Tl-doped Si<sub>3</sub>Ge (P-4m2, 1.5×10²¹ cm⁻³, 4.17% of Si sites substituted), ordered alloy, periodic neutral dopants, site beside 2 Si and 2 Ge, undoped r2SCAN lattice, site symmetry mm2, no SOC; HSE06 on r2SCAN geometries (remark: this method missed its lab check; another form is close in energy, and other methods may prefer it); c-axis optical mass m*<sub>opt</sub> (undoped host, rigid bands, same hole concentration) 0.374 mₑ; rigid-band basal-plane (⊥ c) hole optical mass of the dopant-free host at the same carrier concentration 0.375 mₑ
hydroxylated hexagonal La2O3(0001), with 10.0 OH per nm², reaction O-AlCl2* + H2O → O-AlCl(OH)* + HCl (co-reactant's ligand exchange; following O-H* + AlCl3 → O-AlCl2* + HCl; the grafted Al is bonded to one O and one OH of the surface), 1.20 nm² cell; r2SCAN+rVV10 (remark: other bonds change too); zero-point vibrational energy (ZPVE) correction to the reaction energy between separated reactants and separated products -0.07 eV
Re_6/α-cristobalite SiO<sub>2</sub>(101) with 4.9 single Si–OH groups per nm², no chemical reaction with the support; r2SCAN+rVV10 (remark: this method missed its lab check; may include a change of the surface itself; rests on an intact structure that is metastable against reacting with the surface); relative energy of the upright or heaped isomer with respect to the flat-lying isomer -4.41 eV
reaction H2O* + O* → 2 OH* on Si/Ti-terminated C54-TiSi2(131) (axes a < b < c); rev-vdW-DF2 (remark: not checked against measurements); ΔE<sub>r</sub> (each adsorbed species calculated separately) -0.01 eV
monoclinic zirconium oxide in P2<sub>1</sub>/c, substitutional vanadium on the Zr site, total spin moment of 1 μB in the 0 charge state and 2 μB in the -1 charge state; HISS (remark: such values missed their lab check); reorganisation energy λ for q = 0, starting at the q = -1 equilibrium geometry 1.23 eV; Huang–Rhys S of the final charge state 0 after a vertical transition at the geometry of charge state -1 27; effective mode energy in charge state 0, one-dimensional 0/-1 configuration coordinate 40 meV; reorganisation energy λ for q = -1, starting at the q = 0 equilibrium geometry 1.60 eV; Huang–Rhys S of the final charge state -1 after a vertical transition at the geometry of charge state 0 40; effective mode energy in charge state -1, one-dimensional 0/-1 configuration coordinate 36 meV
bare β-Si3N4(10-10), Hf atom (in C6H17HfN3; bonded to 3 N, and to 2 N of the surface) of reacted Hf(NMe2)4 (split into C6H17HfN3 (on N and Si), H (on N) and C2H6N (on Si)), coverage 0.76 per nm²; r2SCAN on r2SCAN+rVV10 geometries (remark: other products may be lower); atoms-in-molecules (AIM) charge on Hf in the ground state 2.32 e
Ir(111)-(2×2) with 0.25 ML of O in fcc sites, N atom (bonded to 2 H and C, and to Ir of the surface; donating 2 H bonds to O) of intact adsorbed MeNH2, θ = 0.98 nm⁻²; RPBE ΔSCF on r2SCAN+rVV10 geometries (remark: its lab check passed, but had no case like this); N 1s BE (vs. E<sub>F</sub>, one-point calibration to experiment) 399.93 eV
Si migration along the hcp Ru (10-12)[1-210] symmetric tilt GB; PBEsol (remark: the same calculation in r2SCAN missed its lab check; may depend on the cell's width); activation energy in the easiest direction minus the bulk value -0.96 eV; Q<sub>gb</sub>,min − Q<sub>bulk</sub> + E<sub>seg</sub> -2.04 eV
otherwise clean (10-10)-oriented Al<sub>0.5</sub>Ga<sub>0.5</sub>N surface, reaction CH3* + H* → CH4(g) (recombinative desorption) at two bonded surface atoms (Ga-CH3 and N-H), 1.27 nm² surface cell; ωB97M-V//r2SCAN+rVV10 (remark: not checked against measurements; one random arrangement of the alloy); reaction energy with products at infinite separation 1.71 eV; reaction energy with products still adsorbed 1.42 eV; E<sub>des</sub> of the gaseous product 0.30 eV
interstitial O in a-InGaZnO<sub>4</sub> at a reduced density of 5.53 g/cm³; HISS (remark: a learned potential made the glass; not checked against measurements; it may sooner change its charge at some sites; a lower hop is often missed); standard deviation over sites of the lowest single-hop barrier (charge -2, the spare oxide ion moves on) 0.39 eV
an O vacancy with added F near the interface of monoclinic HfO2(001) on amorphous SiO2, 0.5 Å into the monoclinic HfO2 from interface 2; HSE06 (remark: one site in one model; shallow levels aren't counted; includes a wider rearrangement of the stack); stable charge state (E<sub>F</sub> at VBM of monoclinic HfO<sub>2</sub>) 1 e; lowest-energy charge state with E<sub>F</sub> at the CBM of monoclinic HfO<sub>2</sub> -2 e
monoclinic hafnium dioxide in P2<sub>1</sub>/c, Si–Ta defect pair (SiHf–TaHf), charge -1, atom: Ta with 7 O at 1.98 to 2.25 Å, part of the defect; r2SCAN ΔSCF (remark: such values missed their lab check, which had only other elements; the frozen core may make Ta's shifts 10 to 20% too large); Ta 4f core-level shift with respect to Ta_Hf in the +1 charge state -1.57 eV; initial-state term of ΔE<sub>B</sub>(Ta 4f) (reference: Ta on the Hf site, defect charge +1) -0.91 eV; final-state contribution to the Ta 4f core-level shift relative to Ta on the Hf site in charge state +1 -0.66 eV